DFT results

Task: estimate the r2SCAN result for cubic RuCoHfSc [F4̄3m].
Answer: ωp 4.15 eV, rms electron group velocity at EF 6.00 ×10⁵ m/s and bulk resistivity × electron mean free path 17.7 ×10⁻¹⁶ Ω m²

Q: What does r2SCAN give for Ba2Pd4AuSb3 [P-4m2]?
A: The ωp is 4.00 eV, the rms electron group velocity at EF is 5.59 ×10⁵ m/s, the bulk resistivity × electron mean free path is 18.1 ×10⁻¹⁶ Ω m², the minimum unscreened plasma frequency is 2.99 eV, the maximum plasma energy ħω_p is 4.41 eV and the ρλ along the most favorable axis is 14.7 ×10⁻¹⁶ Ω m².

Q: What does r2SCAN give for hexagonal ordered Sc₅Sb₁.₅As₁.₅ [P6̄2m]?
A: The ωp is 2.28 eV, the rms electron group velocity at EF is 2.68 ×10⁵ m/s, the bulk resistivity × electron mean free path is 27.9 ×10⁻¹⁶ Ω m², the minimum unscreened plasma frequency is 1.90 eV, the maximum plasma energy ħω_p is 2.90 eV and the ρλ along the most favorable axis is 18.0 ×10⁻¹⁶ Ω m².

Q: What does r2SCAN give for tetragonal In₂PtPdLa [P4/nmm]?
A: The ωp is 4.23 eV, the rms electron group velocity at EF is 4.92 ×10⁵ m/s, the bulk resistivity × electron mean free path is 14.3 ×10⁻¹⁶ Ω m², the minimum unscreened plasma frequency is 2.78 eV, the maximum plasma energy ħω_p is 4.79 eV and the ρλ along the most favorable axis is 11.1 ×10⁻¹⁶ Ω m².

Q: What does r2SCAN give for monoclinic Sc₄SiSb [C2/c]?
A: The ωp is 1.85 eV, the rms electron group velocity at EF is 1.98 ×10⁵ m/s, the bulk resistivity × electron mean free path is 30.2 ×10⁻¹⁶ Ω m², the minimum unscreened plasma frequency is 1.39 eV, the maximum plasma energy ħω_p is 2.19 eV and the ρλ along the most favorable axis is 22.2 ×10⁻¹⁶ Ω m².

Q: What does r2SCAN give for tetragonal RhZrMg [P4/nmm]?
A: The ωp is 3.59 eV, the rms electron group velocity at EF is 4.29 ×10⁵ m/s, the bulk resistivity × electron mean free path is 17.4 ×10⁻¹⁶ Ω m², the minimum unscreened plasma frequency is 2.91 eV, the maximum plasma energy ħω_p is 3.88 eV and the ρλ along the most favorable axis is 15.4 ×10⁻¹⁶ Ω m².

Task: estimate the r2SCAN result for monoclinic Cr₂SbS₂ [P2₁/m].
Answer: ωp 2.25 eV, rms electron group velocity at EF 3.75 ×10⁵ m/s, bulk resistivity × electron mean free path 38.7 ×10⁻¹⁶ Ω m², minimum unscreened plasma frequency 1.07 eV, maximum plasma energy ħω_p 3.31 eV and ρλ along the most favorable axis 19.1 ×10⁻¹⁶ Ω m²

Task: estimate the r2SCAN result for orthorhombic Rh₄Y₃As₄ [Immm].
Answer: ωp 2.51 eV, rms electron group velocity at EF 3.35 ×10⁵ m/s, bulk resistivity × electron mean free path 28.3 ×10⁻¹⁶ Ω m², minimum unscreened plasma frequency 1.87 eV, maximum plasma energy ħω_p 3.23 eV and ρλ along the most favorable axis 18.4 ×10⁻¹⁶ Ω m²

Q: What does r2SCAN give for LaYCo3 [Cmcm]?
A: The ωp is 1.15 eV, the rms electron group velocity at EF is 1.63 ×10⁵ m/s, the bulk resistivity × electron mean free path is 67.5 ×10⁻¹⁶ Ω m², the minimum unscreened plasma frequency is 0.91 eV, the maximum plasma energy ħω_p is 1.48 eV and the ρλ along the most favorable axis is 41.6 ×10⁻¹⁶ Ω m².

Q: What does r2SCAN give for YMo2Fe5Co5 [P-1]?
A: The ωp is 2.47 eV, the rms electron group velocity at EF is 1.98 ×10⁵ m/s, the bulk resistivity × electron mean free path is 18.6 ×10⁻¹⁶ Ω m², the minimum unscreened plasma frequency is 2.33 eV, the maximum plasma energy ħω_p is 2.56 eV and the ρλ along the most favorable axis is 16.8 ×10⁻¹⁶ Ω m².

Task: estimate the r2SCAN result for Mg4RhPtSn2 [P-6m2].
Answer: ωp 4.68 eV, rms electron group velocity at EF 9.86 ×10⁵ m/s, bulk resistivity × electron mean free path 22.7 ×10⁻¹⁶ Ω m², minimum unscreened plasma frequency 1.32 eV, maximum plasma energy ħω_p 5.66 eV and ρλ along the most favorable axis 15.7 ×10⁻¹⁶ Ω m²

Task: estimate the r2SCAN result for YScIr [C2/m].
Answer: ωp 2.41 eV, rms electron group velocity at EF 2.41 ×10⁵ m/s, bulk resistivity × electron mean free path 22.7 ×10⁻¹⁶ Ω m², minimum unscreened plasma frequency 2.20 eV, maximum plasma energy ħω_p 2.67 eV and ρλ along the most favorable axis 19.4 ×10⁻¹⁶ Ω m²

Q: What does r2SCAN give for Ca4Ga2N [I41/amd]?
A: The ωp is 2.46 eV, the rms electron group velocity at EF is 4.33 ×10⁵ m/s, the bulk resistivity × electron mean free path is 37.1 ×10⁻¹⁶ Ω m², the minimum unscreened plasma frequency is 1.57 eV, the maximum plasma energy ħω_p is 2.80 eV and the ρλ along the most favorable axis is 28.1 ×10⁻¹⁶ Ω m².

Task: estimate the r2SCAN result for tetragonal PbPt₂Yb₂ [P4/mbm].
Answer: ωp 3.17 eV, rms electron group velocity at EF 2.72 ×10⁵ m/s, bulk resistivity × electron mean free path 15.4 ×10⁻¹⁶ Ω m², minimum unscreened plasma frequency 3.04 eV, maximum plasma energy ħω_p 3.24 eV and ρλ along the most favorable axis 14.9 ×10⁻¹⁶ Ω m²

Task: estimate the r2SCAN+U result for cubic perovskite NiSrO₃.
Answer: ωp 3.52 eV, rms electron group velocity at EF 3.31 ×10⁵ m/s, bulk resistivity × electron mean free path 14.8 ×10⁻¹⁶ Ω m² and spin polarization P of the electric current 100 %

Q: What does r2SCAN give for tetragonal CuMgSi₂P₄ [I4̄]?
A: The ωp is 2.32 eV, the rms electron group velocity at EF is 2.52 ×10⁵ m/s, the bulk resistivity × electron mean free path is 25.1 ×10⁻¹⁶ Ω m² and the spin polarization P of the electric current is -7 %.

Task: estimate the r2SCAN result for cubic CuPtRhTi [F4̄3m].
Answer: ωp 3.54 eV, rms electron group velocity at EF 4.71 ×10⁵ m/s and bulk resistivity × electron mean free path 20.2 ×10⁻¹⁶ Ω m²

Task: estimate the r2SCAN result for hexagonal Pd₆Sr₂Ge₃ [P6̄2m].
Answer: ωp 3.33 eV, rms electron group velocity at EF 4.58 ×10⁵ m/s, bulk resistivity × electron mean free path 21.5 ×10⁻¹⁶ Ω m², minimum unscreened plasma frequency 2.91 eV, maximum plasma energy ħω_p 4.04 eV and ρλ along the most favorable axis 14.9 ×10⁻¹⁶ Ω m²

Task: estimate the r2SCAN+rVV10 result for cubic GaLa₃N [Pm3̄m].
Answer: ωp 3.40 eV, rms electron group velocity at EF 5.07 ×10⁵ m/s and bulk resistivity × electron mean free path 21.7 ×10⁻¹⁶ Ω m²

Task: estimate the r2SCAN result for orthorhombic SnGa₅ [Immm].
Answer: ωp 9.80 eV, rms electron group velocity at EF 12.9 ×10⁵ m/s, bulk resistivity × electron mean free path 6.94 ×10⁻¹⁶ Ω m², minimum unscreened plasma frequency 8.93 eV, maximum plasma energy ħω_p 10.43 eV and ρλ along the most favorable axis 6.26 ×10⁻¹⁶ Ω m²

Task: estimate the r2SCAN result for orthorhombic Al₂Au₁₀Ca [Fmmm].
Answer: ωp 4.96 eV, rms electron group velocity at EF 7.83 ×10⁵ m/s, bulk resistivity × electron mean free path 16.9 ×10⁻¹⁶ Ω m², minimum unscreened plasma frequency 4.60 eV, maximum plasma energy ħω_p 5.20 eV and ρλ along the most favorable axis 15.1 ×10⁻¹⁶ Ω m²

Q: What does r2SCAN+rVV10 give for cubic SnY₄Sb₃ [Pm3̄m]?
A: The ωp is 3.17 eV, the rms electron group velocity at EF is 6.41 ×10⁵ m/s and the bulk resistivity × electron mean free path is 31.9 ×10⁻¹⁶ Ω m².

Q: What does r2SCAN give for tetragonal Ga₇PtLa₂ [P4̄m2]?
A: The ωp is 3.47 eV, the rms electron group velocity at EF is 4.89 ×10⁵ m/s, the bulk resistivity × electron mean free path is 21.9 ×10⁻¹⁶ Ω m², the minimum unscreened plasma frequency is 2.57 eV, the maximum plasma energy ħω_p is 3.84 eV and the ρλ along the most favorable axis is 18.0 ×10⁻¹⁶ Ω m².

Q: What does r2SCAN give for orthorhombic TiHf₂N₂ [Pnma]?
A: The ωp is 3.00 eV, the rms electron group velocity at EF is 3.66 ×10⁵ m/s, the bulk resistivity × electron mean free path is 22.9 ×10⁻¹⁶ Ω m², the minimum unscreened plasma frequency is 2.29 eV, the maximum plasma energy ħω_p is 3.41 eV and the ρλ along the most favorable axis is 17.9 ×10⁻¹⁶ Ω m².